Computed values

Formula	Space group	Functional	Result
Ba₃FeO₇Sb	I4mm	r²SCAN+U	energy of a vacancy of O in a face 1.42 eV
zinc-blende aluminum arsenide	-	r2SCAN meta-GGA	binding energy of a hydrogen-like donor 47.8 meV; orbital radius of a hydrogen-like donor 14.5 Å; static permittivity that screens a point charge 10.2